Calculated properties

When Cl2 V1 in Pbcm is calculated with r2SCAN+U+rVV10, the formation energy is -1.47 eV per atom. In the lab, Cl2 V1 (P-3m1) shows a formation enthalpy of -452 kJ/mol (298 K). We ran DFT-r2SCAN on ordered Mg0.5Cd0.5 in R-3m and found that its calculated band gap is 0.00 eV. When F4 Mo1 O2 V1 in I4/m is calculated with r2SCAN+rVV10, the largest atomic moment is 1.23 μB, the magnetisation is 0.00 T, the size of the spin polarisation at Fermi level is 0.0 % and the lead of parallel spins over the best other order is -11 meV per magnetic atom. We ran DFT-r2SCAN on Ba4 Ca1 Cd2 Pt1 in Fmmm and found that its net magnetic moment is 0.00 μB per atom.